1. HgPtCl6 (C2/m), sheet, 1 layer: PET-OMat-S+D3(BJ) (machine-learned potential) energy of cleavage 0.25 J/m^2
2. monoclinic NbHfS2Te2 (P2/m), two-dimensional structure, 1-layer-thick film: r²SCAN+D3(BJ) energy of cleavage 0.42 J/m^2
3. NbS2H (R3m), sheet, 4 layers: rev-vdW-DF2 energy of cleavage 0.36 J/m^2
4. monoclinic SnSSe (C2/m), two-dimensional structure, 1-layer-thick film: HSE06+D3 energy of cleavage 0.21 J/m^2
5. rhombohedral GaTe (R-3m), two-dimensional structure, 3-layer: r²SCAN+D3(BJ) energy of cleavage 0.26 J/m^2
6. rhombohedral SiSbTe3 (R-3), two-dimensional structure, 2-layer: HSE06+D3 energy of cleavage 0.21 J/m^2
7. monoclinic Pt2TaSSe5 (Cm), two-dimensional structure, 2-layer: r²SCAN+D3(BJ) energy of cleavage 0.43 J/m^2
8. BiSBr (P21/m), sheet, 2 layers: HSE06+D3 energy of cleavage 0.18 J/m^2
9. monoclinic ordered GaSe0.75S0.25 (Cm), two-dimensional structure, 1-layer-thick film: PET-OMat-S+D3(BJ) (machine-learned potential) energy of cleavage 0.30 J/m^2
10. monoclinic Bi2Sb2S3Te3 (P2/m), two-dimensional structure, 2-layer: r²SCAN+D3(BJ) energy of cleavage 0.30 J/m^2
11. orthorhombic GeSSe (Pmm2), two-dimensional structure, 2-layer: r²SCAN+D3(BJ) energy of cleavage 0.29 J/m^2
12. CdCl2-type CoCl2, two-dimensional structure, 1-layer-thick film: DFT-LDA energy of cleavage 0.12 J/m^2
13. SnGeS2Se2 (P21/m), sheet, 2 layers: rVV10 energy of cleavage 0.40 J/m^2
14. Pd2Se3 (Cmcm), sheet, 3 layers: HSE06+D3 energy of cleavage 0.29 J/m^2
15. monoclinic SnTiHfS6 (Cm), two-dimensional structure, 3-layer: rVV10 energy of cleavage 0.41 J/m^2
16. rhombohedral CdCl2 (R-3m), two-dimensional structure, 2-layer: r²SCAN+D3(BJ) energy of cleavage 0.20 J/m^2